First-principles data

Ba$_{2}$IrNiZn$_{6}$ [R$\bar{3}$m] by DFT (PBEsol) -> incompressibility 64 GPa
BeHg2S3 [Cmc21] by hybrid DFT (HSE06) -> calculated band-gap energy 1.85 eV
CuGe$_{2}$As$_{3}$ [Cc], (010)-oriented surface, 17.8 Å slab by DFT (r2SCAN) -> average nearest-neighbour interatomic distance 2.367 angstrom, slab thickness d between the centres of the outermost atoms 16.21 angstrom, minimum atomic pair distance r$_{min}$ 2.320 angstrom
Ba2Au3AgGa4 [C222], La substituting for Ba, 1 in 6 by WC (remark: doubtful: it includes the strain energy of another functional's geometry) -> ΔE$_{sub}$ -0.25 eV
SrMg$_{2}$Rh [R3m] by DFT (r2SCAN) -> average volume per atom 26.0 Å³/atom
Sc$_{4}$PtAu$_{2}$Zn [R$\bar{3}$m], (11$\bar{2}$0)-oriented surface, 4.7 Å slab by hybrid DFT (HSE06) -> work function φ 3.78 eV
ordered Mg$_{0.4}$Cd$_{0.1}$Hg$_{0.5}$Te [C2] by HISS -> calculated band-gap energy 1.51 eV
Ga2SeS4 [I4/m] by hybrid DFT (HSE06) (remark: doubtful: two programs disagree under PBEsol) -> average nearest-neighbour interatomic distance 2.327 angstrom
SnS2 [Fd-3m] by DFT-LDA -> average volume per atom 22.7 Å³/atom
CoPS [P2$_{1}$/c], (100)-oriented surface, 10.7 Å slab by DFT (PBEsol) -> VBM depth below vacuum 5.06 eV
PrCu2P2 [P4/nmm] by DFT (PBEsol) -> lattice parameter a 4.103 angstrom, unit-cell parameter c 9.265 angstrom, D$_{calc}$ 7.025 g cm⁻³, average nearest-neighbour interatomic distance 2.466 angstrom, mean separation ⟨d⟩ between praseodymium and its 18 closest neighbors 3.149 angstrom
ordered Cd$_{0.6}$Hg$_{0.4}$Te [Imm2], (100)-oriented surface, 6.9 Å slab by r2SCAN+D3(BJ) -> calculated band-gap energy 1.48 eV
anti-bixbyite Mg$_{3}$N$_{2}$, point defect $\mathrm{Ni_{Mg}}$, on 1 of 24 sublattice sites by r2SCAN+rVV10 -> total spin magnetic moment of the cell 2 Bohr magnetons, maximum local spin moment 1.462 Bohr magnetons
Cd3PCl3 [Pm] by DFT (r2SCAN) -> calculated largest energy gap near the Fermi level 1.632 eV, calculated electronic gap between occupied and empty levels 1.632 eV [experimental value: Cd3PCl3 (phase not stated): optical gap = 2.7 eV (UV-visible absorption)]
Ti3CrCN3 [R3m] by vdW-DF-cx (remark: doubtful: it includes the strain energy of another functional's geometry) -> E$_{f}$ -1.38 eV per atom
lambda-MnO$_{2}$, (001)-oriented surface, 4.0 Å slab by r2SCAN+rVV10 (remark: not the ground state) -> maximum local spin moment 2.562 Bohr magnetons
zeta-Fe2N-type W$_{2}$C by DFT (PBEsol) -> N(E) within ~0.4 eV of E$_{F}$ 0.476 states/eV per atom
CsC [P31m] by r2SCANh -> calculated largest energy gap near the Fermi level 3.981 eV, calculated electronic gap between occupied and empty levels 3.981 eV
CrRu$_{3}$ [Imm2], (100)-oriented surface, 6.7 Å slab by r2SCAN+rVV10 (remark: doubtful: it includes the strain energy of another functional's geometry) -> E$_{surf}$ 3.25 J m⁻²
Ti$_{5}$Ru$_{4}$Cu [P4/m], (110)-oriented surface, 14.4 Å slab by hybrid DFT (HSE06) (remark: doubtful: it includes the strain energy of another functional's geometry) -> E$_{surf}$ 3.01 J m⁻²
NbPt$_{4}$Pd$_{2}$, slab model of the (110) surface, roughly 11 angstroms thick, using the ordered phase's crystallographic axes, outermost palladium atoms replaced by gold by DFT-LDA -> work function φ 5.40 eV
ordered NbWGe$_{1.5}$Si$_{2.5}$ [Pmm2], neutral point defect $\mathrm{Nb_{W}}$ (next to 6 Ge and 4 Si), 24-site supercell, all Δμ = 0 relative to the elemental phases by DFT (PBEsol) -> formation energy E$_{f}$ -0.69 eV
La$_{5}$SiTe$_{4}$ [I4/m], (100)-oriented surface, 10.0 Å slab by DFT (PBEsol) -> E$_{surf}$ 0.83 J m⁻²
In$_{4}$Al$_{4}$S$_{7}$I [P1], close dopant pair by hybrid DFT (HSE06) (remark: doubtful: it includes the strain energy of another functional's geometry) -> pair interaction energy (negative = attractive) 0.402 eV